According to ωB97X-D3(BJ), MoO(CH3)3Cl + Al(CH3)3 → MoO(CH3)4 + Al(CH3)2Cl (gas-phase ligand exchange) has a first reactant's reacting Mo–Cl bond length of 2.28 Å, a Mayer bond order (MBO) of the reactive Mo–Cl bond in the first reactant of 0.99, a Hirshfeld charge of Mo in the first reactant of 0.78 e, a bond distance d(Al–C) (reactant 2, reacting bond) of 1.96 Å, a Mayer bond order of the second reactant's reacting aluminum–carbon bond of 1.05 and a Hirshfeld charge at the Al center of the second reactant of 0.59 e.